## the gas-phase reaction Ba(NEt2)2 → Ba(NEt2) + NEt2
ωB97M(2)//PBE0-D3(BJ) results
remark: not checked against measurements
bond dissociation enthalpy at 298 K: 260.5 kJ/mol

## CoCl2⁺ + Cl + 2e⁻ channel in electron ionization of gaseous CoCl3
B2GP-PLYP-D3(BJ)//ωB97X-D3(BJ) results
remark: not checked against measurements
thermodynamic threshold (T = 0 K): 12.27 eV

## non-crystalline In–Ga–Zn oxide with [In]:[Ga]:[Zn] = 5:1:6, Zn atom (neighbours O at 1.90, 1.96, 2.00 and 2.22 Å; nearest metal Zn at 3.02 Å; 2.61 Å from the defect) at interstitial H (charge 0; as H on metal; nearest metals Ga at 1.8 Å, Zn at 2.6 Å, Zn at 2.7 Å, Ga at 2.7 Å and In at 3.1 Å)
LAK on r2SCAN geometries results
remark: a learned potential made the glass; the isotropic part lacks core polarization; this form is never the stable one in HSE06
⁶⁷Zn isotropic hyperfine parameter A_iso: -13.9 MHz
zinc-67 principal hyperfine parameter A of smallest magnitude: -13.3 MHz
intermediate-magnitude principal value of the ⁶⁷Zn hyperfine tensor: -13.9 MHz
principal ⁶⁷Zn hyperfine coupling constant of largest magnitude: -14.3 MHz

## reaction of the HF2⁻ anion with Ge(OH)3–SnH3 (model compound for GeSn) that cleaves the Ge–Sn linkage in water, microsolvated by 3 extra waters, 1 mol/L etchant, associative route
LC-ωPBE-D3(BJ)/SMD//B3LYP-D4 results
remark: this method missed its lab check
free energy of activation ΔG_act (25 °C, max. rise from reactants or any prior minimum): 130.7 kJ/mol
log10 of the pseudo-first-order Eyring rate constant per bond in s⁻¹ at 25 °C and 1 mol/L etchant: -10.1

## bromine-doped SnO2 (space group P42/mnm) with 3.12% of the oxygen substituted (1.7×10²¹ dopant atoms/cm³), periodic array of neutral dopants, at the undoped r2SCAN lattice, site symmetry m, no spin-orbit coupling
LAK on r2SCAN geometries results
remark: the same calculation in HSE06 missed its lab check; another form is close in energy, and other methods may prefer it
computed doped-minus-undoped band gap difference using the host-like band edges: 0.017 eV

## Si(100)-(2×1), with one H on each dimer atom, etch step (*Si)2(*SiH)SiF + HF(g) + H2O(g) → (*Si)2SiF2 + *SiH2 + H2O(g) (HF breaking the Si-Si dimer bond, with H2O as the proton's relay), 1.18 nm² cell
HSE06-D3(BJ)//r2SCAN+rVV10 results
remark: not checked against measurements
coadsorption energy of the two molecules before reaction (negative = bound): -0.73 eV
ΔE (separated reactants → separated products): -1.38 eV
E(adsorbed products) − E(separated reactants): -1.58 eV
energy change on desorption of the gaseous product: 0.20 eV

## gas-phase ion-pair formation e⁻ + Mg(OH)(OtBu) → Mg(OH)⁻ + OtBu⁺ (rearranged) + e⁻
r2SCAN-D4//ωB97X-D3(BJ) results
remark: not checked against measurements
thermodynamic threshold (T = 0 K): 8.79 eV

## surface step CH3CH(CH)NC(CH3)NCH(CH3)CH3* + O* → CH3CH(CH)NC(CH3)NCH(CH2)CH3* + OH* on the (0001) face of cobalt
optB88-vdW//rev-vdW-DF2 results
remark: not checked against measurements
reaction energy relative to isolated adsorbed species, without coadsorbate interactions: 0.42 eV

## a single Ga adatom on bare GaN(10-10)
r2SCAN+rVV10 results
distance to the closest N atom at the energetically most favorable site: 2.04 Å
vertical adatom height in the most favourable adsorption site, referenced to the clean surface's outermost atom: 1.77 Å
Bader partial charge at the energetically preferred site: 0.44 e
absolute Hirshfeld spin moment of the adatom at its most stable site: 0.44 μB

## ligand-exchange pathway from MoF5 + BH3 to MoHF4 + BH2F in the gas phase
CCSD(T)//ωB97X-D3(BJ) results
remark: not checked against measurements; its basis overbinds saddles with such heavy atoms, so the barrier is probably too low
transition-state enthalpy at 298 K (relative to the separated reactants, doublet path, step 2 of 2): -58.8 kJ/mol

## gaseous Ti(NH2)2(NMe2)⁺, singlet, cation of: diamido(dimethylamido)titanium
ωB97X-D3(BJ) results
ZPVE: 3.622 eV

## gas-phase reaction Y(iPr-fmd)3 → Y(iPr-fmd)2 + iPr-fmd, iPr-fmd: N,N'-diisopropylformamidinato
a collision-limit estimate on ωB97M-V//PBE0-D3(BJ) results
remark: not checked against measurements; the functionals disagree widely
log10 of an upper bound on the high-pressure rate constant in s⁻¹ at 200 °C: -34.7
log10 of an upper bound on the high-pressure rate constant in s⁻¹ at 300 °C: -24.5
log10 of an upper bound on the high-pressure rate constant in s⁻¹ at 400 °C: -17.4